[optB88-vdW//rev-vdW-DF2] reaction Ru(PhEt)(chd)* → Ru(PhEt)* + chd* on Ru(10-11), PhEt: ethylbenzene, chd: 1,3-cyclohexadiene (remark: the same calculation in rev-vdW-DF2 missed its lab check; an adsorbed state has a lower form, perhaps behind a barrier; only an estimate, as no saddle converged): activation barrier from the adsorbed reactant = 2.54 eV
[optB88-vdW//rev-vdW-DF2] the reaction Al(CH3)3I* → Al(CH3)2I* + CH3* on Mo(111) (remark: the same calculation in rev-vdW-DF2 missed its lab check; only an estimate, as no saddle converged; further bonds break past the saddle): activation barrier from the adsorbed reactant = 0.06 eV
[rev-vdW-DF2] step with initial state cyclo[C(CH3)(NCH3)N(CH3)Si]* and final state SiC(CH3)(NCH3)2* on Co (0001) (remark: this method missed its lab check; an earlier saddle may be higher; only an estimate, as no saddle converged): activation barrier from the adsorbed reactant = 0.69 eV
[rev-vdW-DF2] the reaction Rh(hfac)(CO)2* → Rh(CO)2* + hfac* on Rh(111) precovered with 2.5 CH3 per nm², 1.57 nm² cell, hfac: hexafluoroacetylacetonate (remark: this method missed its lab check on clean surfaces' barriers; the barrier may be too high, as the path starts above the reactants' lowest state; the search may have missed a lower arrangement of the layer): activation barrier from the adsorbed reactant = 0.98 eV, energy of the transition state relative to the gas-phase reactant = -2.48 eV, energy of the transition state less that on the clean surface, both relative to the gas = 0.03 eV
[optB88-vdW//rev-vdW-DF2] reaction Cu(hfac)2* → Cu(hfac)* + hfac* on Al/Cu-terminated η2-CuAl(001) (axes b < c < a), hfac: hexafluoroacetylacetonate (remark: the same calculation in rev-vdW-DF2 missed its lab check; it probably has a faster way to split; an earlier saddle may be higher): activation barrier from the adsorbed reactant = 0.20 eV, energy of the transition state relative to the gas-phase reactant = -5.53 eV
[rev-vdW-DF2] the reaction SiH2I2* → SiH2I* + I* on Co/Si-terminated CoSi(100) precovered with 0.6 iPr-dad per nm², 1.56 nm² cell, iPr-dad: 1,4-diisopropyl-1,4-diazabutadiene (remark: this method missed its lab check on clean surfaces' barriers; an adsorbed state may be short-lived; it may split as it lands): activation barrier from the adsorbed reactant = 0.11 eV
[optB88-vdW//rev-vdW-DF2] bond-breaking step that turns adsorbed Hf(NH2)I3 into adsorbed Hf(NH2)I2 plus iodine adatom on Hf/N-terminated HfN(100) (remark: the same calculation in rev-vdW-DF2 missed its lab check): activation barrier from the adsorbed reactant = 0.62 eV
[optB88-vdW//rev-vdW-DF2] the reaction CH3C(CH3)CH3* → CH3C(CH2)CH3* + H* on Al-terminated NiAl(100) (remark: the same calculation in rev-vdW-DF2 missed its lab check): activation barrier from the adsorbed reactant = 1.11 eV
[optB88-vdW//rev-vdW-DF2] Si2Cl6* → SiCl2SiCl3* + Cl* elementary reaction on Si-terminated IrSi ((011) facet, axes b < a < c) with an Si precoverage of 7.6 per nm², in-plane cell area 1.57 nm² (remark: the same calculation in rev-vdW-DF2 missed its lab check on clean surfaces' barriers): activation barrier from the adsorbed reactant = 0.22 eV, energy of the transition state relative to the gas-phase reactant = -0.50 eV
[optB88-vdW//rev-vdW-DF2] the reaction SiFI3* → SiFI2* + I* on Si-terminated Mo5Si3(110) (remark: the same calculation in rev-vdW-DF2 missed its lab check): activation barrier from the adsorbed reactant = 0.15 eV, energy of the transition state relative to the gas-phase reactant = -0.72 eV
[optB88-vdW//rev-vdW-DF2] the reaction Ru(EtCp)2* → Ru(cyclo[C(CHCH3)CHCHCHCH])(EtCp)* + H* on Al-terminated RuAl(100) precovered with 22.3 Ru per nm², 1.61 nm² cell (remark: the same calculation in rev-vdW-DF2 missed its lab check on clean surfaces' barriers; an adsorbate's ring lies on the surface, and has nearly left its metal; it may split as it lands; the search may have missed a lower arrangement of the layer): activation barrier from the adsorbed reactant = 0.12 eV
[RPBE//rev-vdW-DF2] surface reaction AlClI3* → AlClI2* + I* over θ-CuAl2(101) (Al/Cu termination): activation barrier from the adsorbed reactant = 0.33 eV